Calculated properties

With hybrid DFT (HSE06), we obtain for a lanthanum-on-hafnium substitution neighboring a vacant oxygen site in monoclinic HfO$_{2}$ (space group P2$_{1}$/c) (charge +2, spin 1/2, on the O site with 3 Hf at a mean 2.08 Å, about C1 symmetry, nucleus: O with 2 Hf at 1.98 to 2.17 Å and 1 La at 2.40 Å, 2.39 Å from the atom with the most spin) a principal ¹⁷O hyperfine value (smallest in size) of -1.02 MHz, a principal ¹⁷O hyperfine value (middle in size) of -1.71 MHz, a principal ¹⁷O hyperfine value (largest in size) of -118 MHz and a core-polarization part of the isotropic ¹⁷O hyperfine coupling of 33.3 MHz.
With RPBE//rev-vdW-DF2, we obtain for HCl adsorbed on the Al/Rh-terminated RhAl(110) surface (remark: the same calculation in rev-vdW-DF2 missed its lab check; some starts fell apart, so it may be short-lived) an adsorption energy (negative if bound) of 0.01 eV.
Calculations on interstitial H at the coincidence interface of Al-terminated θ-CuAl2(001) with TiN(001) (one solute atom per 0.72 nm², matched at 1:4 surface cells, rotated by 0°, TiN strained by 0.3% and 0.3%) with DFT (PBEsol) (remark: not checked against measurements; an idealized interface, with no sites tried inside the TiN) yield a segregation energy from an interstitial site in bulk CuAl2 (negative if bound) (most stable site) of -0.51 eV.
Calculations on Heusler Cu$_{2}$ZrAl with DFT (PBEsol) (remark: not checked against measurements) yield a squared Drude plasma energy of 28.7 eV².
With DFT (r2SCAN), we obtain for a carbon antisite on the silicon site neighboring hydrogen at an interstitial site in 4H-SiC (4H polytype, charge -1, Cs symmetry, atom: the defect's H, with 1 C as neighbours) a single-atom (Einstein) wavenumber (stiffest axis, with all other atoms held) of 2508 cm-1, a single-atom (Einstein) wavenumber (middle axis, with all other atoms held) of 1333 cm-1 and a single-atom (Einstein) wavenumber (softest axis, with all other atoms held) of 1316 cm-1.
With binary-encounter-Bethe (BEB) theory on Hartree-Fock orbitals with an ωB97M-V threshold, we obtain for gaseous ZnEt2(SMe2) (name: (dimethyl sulfide)diethylzinc) (remark: not checked against measurements) an electron-impact ionization rate coefficient (Maxwellian electrons, kT = 2 eV) of 7.9e-16 m³/s, an electron-impact ionization rate coefficient (Maxwellian electrons, kT = 3 eV) of 5.5e-15 m³/s, an electron-impact ionization rate coefficient (Maxwellian electrons, kT = 5 eV) of 3.3e-14 m³/s and an electron-impact ionization rate coefficient (Maxwellian electrons, kT = 10 eV) of 1.7e-13 m³/s.
Calculations on an α-PbO$_{2}$-type TiO$_{2}$ supercell of 16 formula units with 1 Ti replaced by Be and another 2 by Ta (lowest arrangement found, stress-free) with HSE06 on r²SCAN+rVV10 geometries (remark: the same calculation in r2SCAN+rVV10 missed its lab check; the rutile cell is partly reconstructed; the rutile cell can't hold a distortion that may lower it; the α-PbO2-type cell is partly reconstructed; these methods wrongly put other TiO2 phases below rutile; the α-PbO2-type cell's phonons weren't tested) yield an energy relative to the rutile phase of 12.8 meV per formula unit.
With r²SCAN+rVV10, we obtain for wurtzite GaN with Gd on 4.17% of the cation sites (stress-free, one quasi-random Ga46Gd2N48 cell) (remark: not checked against measurements) a lattice constant a of 3.204 Å and a lattice constant c of 5.204 Å.
With DFT (PBEsol), we obtain for one adsorbed platinum atom on the (110) surface of Pt a distance to the nearest Pt atom (at the easiest hop's saddle) of 2.47 Å, a height above the clean surface's outermost atom (at the easiest hop's saddle) of 1.34 Å, a Bader charge (at the easiest hop's saddle) of -0.06 e and a magnitude of its Hirshfeld spin moment (at the easiest hop's saddle) of 0.00 μB.
Calculations on the gas-phase EI fragmentation pathway PbOF + e⁻ → PbO + F⁺ + 2e⁻ with r²SCAN-D4//ωB97X-D3(BJ) (remark: not checked against measurements) yield a thermochemical threshold energy at 0 K of 20.50 eV.
Calculations on interstitial O at the coincidence interface of C54 TiSi2(001) with bcc Ta(110) (most stable interstitial site, one solute atom per 1.18 nm², matched at 6:15 surface cells, rotated by 10.7°, Ta strained by 1.6% and 0.2%, with a the shortest axis and c the longest) with DFT (r2SCAN) (remark: not checked against measurements; an idealized interface, with no sites tried inside the Ta) yield a segregation energy from an interstitial site in bulk TiSi2 (negative if bound) of -2.82 eV.
Calculations on a silver-on-zirconium substitution in monoclinic ZrO$_{2}$ with DD-RSH-CAM yield a highest stable charge of 1 e and a lowest stable charge of -3 e.
With r²SCAN+rVV10, we obtain for SiMe3(NHSiMe3) adsorbed on β-Si3N4(0001) with 6.0 F and 6.0 NH per nm² (coverage 0.67 per nm², intact) (remark: not checked against measurements) an adsorption energy (negative if bound) of -0.58 eV.
With DFT (r2SCAN), we obtain for an yttrium-on-nickel substitution in CsCl-type NiAl (remark: not checked against measurements) a relaxation volume of 21.7 Å³, a slope of the formation energy with tensile biaxial strain in the (001) plane of -172 meV/% and a slope of the formation energy with tensile strain under uniaxial stress along [100] of -53 meV/%.
Calculations on a (001) superlattice of perovskite SrTiO3 and SrSnO3 (1 and 1 cation planes in turn, stress-free, space group P1, pseudocubic axes a ≤ b, single domain at 0 K and fixed strain) with DFT (PBEsol) (remark: the same calculation in r2SCAN+rVV10 missed its lab check; functionals disagree on how polar it is; the cell is polar, so this may be a frozen ferroelectric's response; its symmetry isn't settled; omits the quantum motion that keeps real SrTiO3 non-polar) yield a mean static permittivity of 58.1, a static permittivity normal to the layers of 31.3, a static permittivity along a of 60.9, a static permittivity along b of 82.1 and a static permittivity along c of 31.2.
With r²SCAN+rVV10, we obtain for the reaction C4H10O3P* + H2O → BuPO3H2 + OH* at a full inhibitor layer of butylphosphonic acid (bound by BuPO3H2 → PC4H10O3* + ½ H2; 5.9 per nm²) on bare Mo(110) (1.54 nm² cell) (remark: this method missed its lab check on layers' densities and losses) a reaction energy (from the separated reactants to the adsorbed products) of 0.48 eV, a reaction energy (from the separated reactants to the separated products) of 0.85 eV, a reaction energy (from the separated reactants to the separated products, with the surface annealed) of 0.53 eV and a desorption energy of the gaseous product of 0.37 eV.
Calculations on an isolated pair of neutral Os and Au atoms (lowest electronic state found, head-on collision, by centre-of-mass energy) with scalar-relativistic ωB97M-V (remark: not checked against measurements) yield a distance of closest approach (at 300 eV) of 1.016 Å, a distance of closest approach (at 1000 eV) of 0.780 Å and a distance of closest approach (at 3000 eV) of 0.590 Å.
Calculations on one Ag-for-Si substitution 0.4 Å deep in NbSi$_{2}$(10$\bar{1}$2) with Si termination with RPBE on rescaled rev-vdW-DF2 geometries (remark: the same calculation in rev-vdW-DF2 missed its lab check on pure metals) yield a substitution energy (Ag taken from solid Ag, Si returned to solid Si) of 0.98 eV and a segregation energy (from the like site 4.1 Å deep, negative if this site is favored) of -1.50 eV.
Calculations on a single Ag-for-Ni substitution in the outermost atomic layer of the Ni-terminated (100) facet of δ-Ni$_{2}$Si (axes b < a < c) with RPBE on rescaled rev-vdW-DF2 geometries (remark: the same calculation in rev-vdW-DF2 missed its lab check on pure metals) yield a segregation energy (from the like site 4.4 Å deep, negative if this site is favored) of -1.37 eV.
Calculations on a Si atom (bonded to 1 H at 1.60 Å and 3 Si at 2.35 to 2.38 Å; bonded to the added H; 2.1 Å into the Si0.75Ge0.25 from the interface) at interstitial H (charge +1; 1.0 Å into the Si0.75Ge0.25 from the interface) in a stack of SiO2 on Si0.75Ge0.25(001) strained to Si with hybrid DFT (HSE06) (remark: one small model of the interface; the alloy is an ordered stand-in) yield an intrinsic-atomic-orbital (IAO) charge of Si (ground state) of 0.13 e.
Calculations on gas-phase negative ion formation via e⁻ + Si(O)H(OH) → SiH(OH)⁻ + O with B2GP-PLYP-D3(BJ)//ωB97X-D3(BJ) (remark: not checked against measurements) yield a thermochemical threshold energy at 0 K of 6.04 eV.
With r²SCAN+rVV10, we obtain for polar orthorhombic (Pca21) ZrO$_{2}$ with Sr on 3.12% of the cation sites and compensating vacancies on 1.56% of the O sites (stress-free, one quasi-random Zr31SrO63 cell) a density of 5.961 g/cm³ and an effective polar phonon frequency of 300 cm-1.
Calculations on a ruthenium-on-gallium substitution in 3C-GaP (net spin 1 μB at charge 0 and 2 μB at charge -1) with DFT (r2SCAN) (remark: the spin is unsure; such barriers missed their lab check, and real ones can be far lower) yield a Marcus capture barrier (electron capture at charge 0) of 0.37 eV and a Marcus capture barrier (hole capture at charge -1) of 1.57 eV.
With r²SCAN-D4//ωB97X-D3(BJ), we obtain for gaseous Ru(C2Me2)(CO)3 (name: (2-butyne)tricarbonylruthenium) (remark: not checked against measurements) a vertical ionization energy of 8.47 eV, an adiabatic ionization energy of 7.58 eV, a vertical electron affinity of 0.80 eV, an adiabatic electron affinity of 1.39 eV and an anion vertical detachment energy of 1.72 eV.
Calculations on gaseous C7F8⁺ (doublet, cation of: octafluorotoluene) with ωB97X-D3(BJ) yield a least positive Hirshfeld charge on one F atom of -0.06 e, a most positive Hirshfeld charge on one F atom of 0.04 e, a least positive Hirshfeld charge on one C atom of -0.04 e, a most positive Hirshfeld charge on one C atom of 0.26 e, a lowest Hirshfeld spin population on one F atom of -0.02 and a highest Hirshfeld spin population on one F atom of 0.07.
With DFT (r2SCAN), we obtain for the oxygen recoil atom in MgO (space group Fm$\bar{3}$m) (bonded to 6 Mg, 184-atom cell at 0 K, kicked along [0.2 -0.44 1], 26° from pointing at a bonded neighbour, on a line that passes 0.8 Å from the Mg atom 4.6 Å ahead, one trajectory after a recoil of 42.8 eV) (remark: not checked against measurements) a potential energy over the perfect crystal's (at the trajectory's highest frame) of 31.54 eV.
With PBE0-D3(BJ)//ωB97X-D3(BJ), we obtain for the post-reaction complex for the gas-phase ligand metathesis GeCl$_{4}$ + AlI$_{3}$ → GeCl$_{3}$I + AlClI$_{2}$ (singlet) (remark: not checked against measurements) an enthalpy at 298 K relative to the separated reactants of -52.8 kJ/mol.
Calculations on hydrolytic cleavage of the germanium–silicon bond of the SiGe model compound GeHF$_{2}$-SiH$_{3}$ by H2O in an aqueous medium (3 further explicit waters, in pure water, associative path) with ωB97M-V/C-PCM//B3LYP-D4 (remark: this method missed its lab check; the change with temperature is unreliable; ωB97M-V's barriers for Ge and SiGe are far above those from measured etch rates) yield a log10 of the Eyring rate per bond in s⁻¹ (80 °C, in pure water) of -14.6 and a log10 of the Eyring rate per bond in s⁻¹ (160 °C, in pure water) of -10.9.
With r²SCAN+rVV10, we obtain for hafnium-doped zinc blende GaN, 6.25% of cation sites, with vacancy compensation on 2.08% of cation sites (stress-free, one quasi-random Ga44Hf3N48 cell) a volume per cation site of 23.07 Å³.
Calculations on an O atom (in CO; bonded to C) of reacted CO (inserted into a surface Ge-Si bond) on Si$_{0.5}$Ge$_{0.5}$(100)-(2×1):H with one H per dimer atom (coverage 0.82 per nm²) with r²SCAN on r²SCAN+rVV10 geometries (remark: one random arrangement of the alloy; other products may be lower) yield a Bader charge of O (ground state) of -1.11 e.
Calculations on the (11$\bar{2}$0)-oriented 180° wall in LiTaO$_{3}$ (R3c) (the Y wall, at -3% biaxial strain across the polar axis) with r²SCAN+rVV10 (remark: not checked against measurements) yield a wall energy of 101.1 mJ/m², a barrier for the whole wall to move one step of 55.1 mJ/m², a field that removes the barrier for the whole wall to move at 0 K of 7.1 MV/cm, a change in polarization across the wall of 138.2 μC/cm², an expansion across the wall of 1 pm and a largest Bloch-like polar displacement in the wall of 0.05 Å.
With transition-state theory on rev-vdW-DF2//r²SCAN+rVV10, we obtain for the reaction Hf(OiPr)4 → Hf(OiPr)3* + OiPr* (Hf(OiPr)4 = tetraisopropoxohafnium) at a full inhibitor layer of acetylacetone (enol) (bound by Hacac → C5H7O2* + ½ H2; 2.7 per nm²) on W(110) (clean surface) (1.48 nm² cell, gas at 10 Pa) (remark: not checked against measurements; an unconfirmed saddle; the product can fall back, so it assumes a further step that takes 1 s; with estimated vibrations) a log10 of the net rate per site in s⁻¹, ignoring competing reactions (150 °C) of -34.2, a log10 of the net rate per site in s⁻¹, ignoring competing reactions (250 °C) of -31.2 and a log10 of the net rate per site in s⁻¹, ignoring competing reactions (350 °C) of -29.2.